Calculations on SiCl$_{2}$OC(CH$_{3}$)(CHC(CH$_{3}$)(O))* → acac* + SiCl$_{2}$* on the Si-terminated PtSi(011) surface (b < a < c) (acac: acetylacetonate) with r²SCAN+rVV10//rev-vdW-DF2 (remark: the same calculation in rev-vdW-DF2 missed its lab check; the barrier may be far too high, as the path may not begin at the reactant's lowest pose) yield a forward barrier E$_{a}$,fwd, referenced to the adsorbed reactant of 1.89 eV.
With harmonic transition-state theory on rev-vdW-DF2, we obtain for the reaction Ni(iPr-dad)2* → Ni(CH3CH(CH3)NCHCHNC(CH3)CH3)(iPr-dad)* + H* on Ni/Si-terminated NiSi(111) precovered with 13.0 Si per nm² (1.54 nm² cell, iPr-dad: 1,4-diisopropyl-1,4-diazabutadiene) (remark: this method missed its lab check on clean surfaces' barriers; the search may have missed a lower arrangement of the layer) a log10 k$_{fwd}$ (s⁻¹) at 200 °C of 7.2, a log10 k$_{fwd}$ (s⁻¹) at 300 °C of 8.0, a log10 k$_{fwd}$ (s⁻¹) at 400 °C of 8.5 and a log10 of the reactive uptake coefficient per gas-surface collision at T = 300 °C of -0.9.